At the HSE06 on r²SCAN geometries level, an O atom (bonded to 2 In and 1 Ga; 3.03 Å from the defect) at interstitial H (charge -1; as H on metal; nearest metals In at 1.9 Å, In at 1.9 Å, Ga at 3.2 Å, Ga at 3.2 Å and Zn at 3.3 Å) in InGaZnO4 in a low-density amorphous state at 4.75 g/cm³ (remark: such values missed their lab check; a learned potential made the glass; usually not the lowest form at this charge; includes a lasting rearrangement of the glass) shows a quadrupole coupling C_Q of ¹⁷O of 4.63 MHz.

According to LAK on r²SCAN geometries, an O atom (bonded to 1 In, 1 Ga and 2 Zn; 3.06 Å from the defect) at interstitial H (charge -1; as H on metal; nearest metals In at 1.8 Å, In at 2.0 Å, In at 2.9 Å, Zn at 3.0 Å and Zn at 3.0 Å) in a-In–Ga–Zn–O with cation ratio In:Ga:Zn = 1:1:2 (remark: such values missed their lab check; a learned potential made the glass; usually not the lowest form at this charge; includes a lasting rearrangement of the glass) has a quadrupole coupling C_Q of ¹⁷O of -2.00 MHz.

At the HSE06 on r²SCAN geometries level, an O atom (bonded to 3 In and 1 Zn; 3.21 Å from the defect) at an O vacancy holding one H (charge +1; as H on metal; the missing O was bonded to 3 In; nearest metals In at 2.0 Å, In at 2.1 Å, In at 2.2 Å, In at 3.2 Å and Ga at 3.6 Å) in amorphous In-Ga-Zn oxide (In:Ga:Zn = 3:1:1) (remark: such values missed their lab check; a learned potential made the glass) shows a quadrupole coupling C_Q of ¹⁷O of 2.18 MHz.

At the HSE06 on r²SCAN geometries level, an O atom (bonded to 4 Zn at 1.89 to 2.08 Å) in a-In–Ga–Zn–O with cation ratio In:Ga:Zn = 1:1:4 (defect-free, quenched sample 4) (remark: such values missed their lab check; a learned potential made the glass) shows a quadrupole coupling C_Q of ¹⁷O of 2.15 MHz.

According to LAK on r²SCAN geometries, an O atom (bonded to 1 In, 1 Ga and 1 Zn; 1.77 Å from the defect) at an O vacancy (charge +2; the missing O was bonded to 2 Ga and 1 Zn; nearest metals Zn at 2.1 Å, Ga at 2.3 Å, Ga at 2.8 Å, Zn at 3.1 Å and In at 3.1 Å) in amorphous In-Ga-Zn oxide (In:Ga:Zn = 2:1:2) (remark: such values missed their lab check; a learned potential made the glass) has a quadrupole coupling C_Q of ¹⁷O of 4.82 MHz.

At the DFT-r2SCAN level, an O atom (bonded to 1 In and 3 Ga; to 3 Ga without the defect; 3.77 Å from the defect) at interstitial H (charge -1; as a hydroxyl; nearest metals Ga at 2.4 Å, In at 2.5 Å, In at 2.8 Å, Ga at 2.9 Å and Ga at 3.0 Å) in amorphous oxide of In and Ga in the atomic ratio 1:2 (remark: such values missed their lab check; a learned potential made the glass; it may ionize in a larger cell; metals trap two of the electrons, and in HSE06 such forms are almost never as stable as charge +1) shows a quadrupole coupling C_Q of ¹⁷O of 4.20 MHz and a field-gradient asymmetry η of 0.83.

At the LAK on r²SCAN geometries level, an O atom (bonded to 2 Ga and 1 Zn; 2.76 Å from the defect) at an O vacancy holding one H (charge -1; as H on metal; the missing O was bonded to 1 In and 2 Ga; nearest metals Ga at 1.4 Å, In at 1.9 Å, Ga at 2.1 Å, In at 3.4 Å and Ga at 3.5 Å) in a-In–Ga–Zn–O with cation ratio In:Ga:Zn = 1:4:1 (remark: such values missed their lab check; a learned potential made the glass; metals trap two of the electrons, and in HSE06 such forms are almost never as stable as charge +1) shows a quadrupole coupling C_Q of ¹⁷O of 5.95 MHz.

According to DFT-r2SCAN, an O atom (bonded to 1 Ga and 3 Zn; to 1 Ga and 2 Zn without the defect; 2.38 Å from the defect) at interstitial H (charge -1; as H on metal; nearest metals Zn at 1.7 Å, Ga at 1.7 Å, Zn at 2.8 Å, Zn at 2.9 Å and Ga at 3.1 Å) in a-In–Ga–Zn–O with cation ratio In:Ga:Zn = 5:1:3 (remark: such values missed their lab check; a learned potential made the glass; usually not the lowest form at this charge; includes a lasting rearrangement of the glass; the sign means little, as η is near 1) has a quadrupole coupling C_Q of ¹⁷O of 1.69 MHz and a field-gradient asymmetry η of 0.90.